First-principles data

compound	space group	case	method	remark	result
two-atom system of uncharged Ar and Ta in free space	-	lowest electronic state found, head-on collision, vs. center-of-mass energy	scalar-relativistic r2SCAN	not checked against measurements	apsis of the collision at 300 eV 0.833 Å; apsis of the collision at 1000 eV 0.595 Å; apsis of the collision at 3000 eV 0.4221 Å
3C-SiC	-	Zn-for-Si substitution, defect charge -2, concentration 1e20 cm⁻³, carrier-phonon scattering not included	PBEsol (partly with r2SCAN force constants) + T-matrix and Boltzmann transport	the same calculation in r2SCAN missed its lab check on dopants that give free carriers; the defect's scattering is probably a little low; may not be converged in the phonon mesh	phonon thermal conductivity degradation (T = 300 K) 54 %; increase in thermal resistivity at 300 K 2.4 m K/kW
OH-terminated amorphous Al2O3 (7.2 OH nm⁻²)	-	MoOCl4 adsorbed on a full inhibitor layer of acetic acid (bound by AcOH + OH* → C2H3O2* + H2O; 5.4 per nm²), less one molecule per cell,, 1.11 nm² supercell, gas pressure 10 Pa	transition-state theory on rev-vdW-DF2//r2SCAN+rVV10	not checked against measurements; one patch of a glass that a learned potential made; the reference layer relaxed to a lower form; the slab has a lower form; with estimated vibrations	base-10 logarithm of the equilibrium fractional coverage of the intact adsorbate at 400 °C, without reactions -7.6
wurtzite GaN	P63mc	Mg on Ga's site	HSE	a further charge may be stable; not checked against measurements	highest stable defect charge state 0.00 e; lowest stable charge state q -1 e
gas-phase reaction e + C2HF5 → CHF2⁺ + CF3 + 2e	-	parent molecule: pentafluoroethane	r2SCAN-D4//ωB97X-D3(BJ)	-	0 K thermochemical limit for the reaction 12.54 eV
zinc-blende GaAs	F-43m	defect pair of the Ga vacancy and a N-for-As substitution, charge state -2, total spin 1/2, approximate point group C1	HSE	-	sum of As atomic spin populations 0.85 electrons; sum of Ga atomic spin populations 0.15 electrons; sum of N atomic spin populations 0.00 electrons
a-Si3N4 with 4.3 NH2/nm² and 4.3 NH/nm²	-	RuO4 adsorbed on a full inhibitor layer of benzotriazole (bound by benzotriazole + NH2* → C6H4N3* + NH3; 3.4 per nm²), 1.16 nm² supercell, gas pressure 10 Pa	transition-state theory on rev-vdW-DF2//r2SCAN+rVV10	not checked against measurements; one patch of a glass that a learned potential made; the slab has a lower form; with estimated vibrations	base-10 logarithm of the equilibrium fractional coverage of the intact adsorbate at 250 °C, without reactions -7.3
(100) HfF4 with one additional HfF4 unit	-	reaction Hf* + 4 F* + pyridine(g) → HfF4(py)(g) (py = pyridine) at the added Hf atom (originally bonded to 6 F), 1.52 nm^2 surface supercell	r2SCAN+rVV10	not checked against measurements	overall reaction energy per atom removed 0.92 eV
HfZrO4	Pc	Fe-for-Hf substitution, polar orthorhombic phase, Hf and Zr in alternate (001) planes, charge -1, spin 5/2, about C1 symmetry, nucleus: Zr with 7 O at 2.02 to 2.29 Å, 3.59 Å from the atom with the most spin	r2SCAN on HSE06 geometries	-	spin density integrated over the atom's Voronoi cell 0.009 electrons
[In(C2H4NO2)2(H2O)2]⁺ cation in water	-	octahedral, singlet, ligand bound by 2 amine N and 2 carboxyl O; ligand, in any protonation state: glycinate	ωB97M-V/SMD//B3LYP-D4 with no outer waters	-	Wiberg bond order between indium and the coordinated carboxyl oxygen 0.37; In–N(amine) Wiberg bond index 0.38; In–O(H2O) WBI 0.28
gas-phase reaction Mo(CO)5(OH2) → Mo(CO)5 + H2O	-	-	a collision-limit estimate on ωB97M(2)//PBE0-D3(BJ)	not checked against measurements	upper bound on log10(k∞/s⁻¹) at 200 °C 7.5; upper bound on log10(k∞/s⁻¹) at 300 °C 9.0; upper bound on log10(k∞/s⁻¹) at 400 °C 10.1
gaseous Ni(SiHCl2)Cp	-	-	ωB97M-V//ωB97X-D3(BJ)	a ground state's spin is unsure	ground-state spin degeneracy 2S+1 1
product complex of the gas-phase reaction RuCp2 + SiCl(OSiH3)3 → RuCpCl + Si(OSiH3)3(cyclo[CHCHCHCHCH])	-	singlet; second reactant: a molecular model of a chloride; surface modeled: silica	ωB97X-D3(BJ)	-	r(Si–C) for the bond made in the reaction 1.87 Å; MBO(Si–C) for the bond formed during the reaction 0.99
monoclinic P21/c Hf0.5Zr0.5O2 with 3.12% cation-site Ba doping and 1.56% of O sites vacant for charge compensation	-	film constrained in plane to the (001) net of the polar phase, biaxially strained by -1%, own lowest-energy orientation, alloy modeled by one Zr16Hf15BaO63 SQS	r2SCAN+rVV10	-	cell volume normalised by the number of cation sites 34.26 Å3; average in-plane stress (positive = tensile, negative = compressive) -4.8 GPa
monoclinic HfO2	-	interstitial O, μ_tot(q = 0) = 0 μB, μ_tot(q = -1) = 1 μB	HISS	a lower electronic state was found; one charge is never the lowest (negative U); one vibration describes it poorly; such values missed their lab check	Huang–Rhys S of the final charge state 0 after a vertical transition at the geometry of charge state -1 87; effective harmonic phonon energy of the q = 0 potential energy curve in the 0/-1 configuration coordinate diagram 38 meV; effective harmonic phonon energy of the q = -1 potential energy curve in the 0/-1 configuration coordinate diagram 27 meV
substitutional C atom in the top layer of Ti(0001)	-	relaxed C position: off-site	r2SCAN+rVV10 on rescaled rev-vdW-DF2 geometries	the same calculation in rev-vdW-DF2 missed its lab check on pure metals; magnetic, but relaxed without spin; a whole plane shifted sideways, so it may depend on the slab's size; reference state: metastable, as a structure with a displaced host atom lies over 1 eV lower	energy of segregation from the corresponding site 4.5 Å deep to this site (negative if favorable) -1.53 eV
IrAl	Pm-3m	free-standing 4.02 nm thick (110) film, 19 atomic layers, 300 K, current along [1-10]	r²SCAN	not checked against measurements	ballistic conductance per unit width 13.5 G₀/nm; ballistic conductance per unit cross-sectional area 0.261 ×10¹⁵ S/m²; area-normalized ballistic conductance relative to bulk 0.852; conductivity normalised by its bulk value at the same constant τ 0.653
transition state of the gas-phase oxidative addition Ir(acac)(CO)2 + H2 → IrH2(acac)(CO)2	-	singlet path; acac: acetylacetonate	ωB97X-D3(BJ)	-	d(H–H) of the breaking bond 0.93 Å; Mayer bond order (MBO) of the H–H bond being broken 0.57; Ir-H distance (shorter forming bond) 1.72 Å; Ir-H Mayer bond order (shorter forming bond) 0.44; Ir-H distance (longer forming bond) 1.79 Å; Ir-H Mayer bond order (longer forming bond) 0.37
initially bare α-MoO3(010), after adsorbing 10.8 HF per nm²	-	1.29 nm² cell	RPBE//r2SCAN+rVV10	a rebuilt layer, which a real surface needn't reach; the slab may be too thin	vacuum level offset between the modified and unmodified surfaces (modified minus unmodified), referenced to the bulk-like region of the slab -0.57 eV
gas-phase electron–TaOCl2 collision process yielding the TaOCl⁺ fragment ion, a neutral Cl atom and 2 free electrons	-	-	PBE0-D3(BJ)//ωB97X-D3(BJ)	not checked against measurements	0 K thermochemical limit for the reaction 13.15 eV
OH-terminated amorphous TiO2 (4.1 OH nm⁻²)	-	reaction Ru(tmm)(CO)3 → Ru(tmm)(CO)2* + CO (Ru(tmm)(CO)3 = tricarbonyl(trimethylenemethane)ruthenium) at a full inhibitor layer of ethanol (bound by EtOH + OH* → C2H5O* + H2O; 4.1 per nm²), less one molecule per cell,, simulation cell cross-section 1.46 nm²	ωB97M-V//r2SCAN+rVV10	not checked against measurements; one patch of a glass that a learned potential made	reaction energy with the products still adsorbed, referenced to the separated reactants 0.51 eV; reaction energy including product desorption, relative to the separated reactants 0.79 eV
atomic H adsorbed on Mo(110) precovered with 8.0 O per nm²	-	1.12 nm² cell	rev-vdW-DF2	-	adsorbate net charge from Bader charge analysis -0.42 e; ΔΦ_ads 0.04 eV; highest unscaled harmonic adsorbate frequency ω_max 1231 1/cm
interface model of orthorhombic Hf0.5Zr0.5O2(100) on a-SiO2	-	O atom (bonded to 2 Hf at 2.09 to 2.10 Å and 1 Zr at 2.21 Å; 2.5 Å from the defect's centre; 5.5 Å into the orthorhombic Hf0.5Zr0.5O2 from the interface) at an O vacancy (charge +2; 3.0 Å into the orthorhombic Hf0.5Zr0.5O2 from the interface) in a stack	HSE06 ΔSCF	atoms' shifts narrowly missed their lab check; one small model of the interface; the alloy is an ordered stand-in	core-level O 1s binding-energy shift (relative to the mean line inside the orthorhombic Hf0.5Zr0.5O2 without the defect) 0.53 eV
CH2NH* dissociation to CH2N* + H* at the (111) surface of copper	-	-	optB88-vdW//rev-vdW-DF2	the same calculation in rev-vdW-DF2 missed its lab check	energy barrier for the surface reaction from the adsorbed initial state 1.38 eV; saddle-point energy with respect to the gaseous reactant 0.62 eV